DFT (PBEsol) predicts that the cesium copper fluoride CsCuF₅ (C2/m) (cell parameters taken from CsAgF₅) has an average distance from the Cu site to its 6 nearest neighbors of 1.876 Å.

DFT (r2SCAN) predicts that CuSbTe (C2/c) (cell parameters taken from AuSbTe) (remark: doubtful: two programs disagree under PBEsol) has an average distance from the Cu site to its 6 nearest neighbors of 2.900 Å.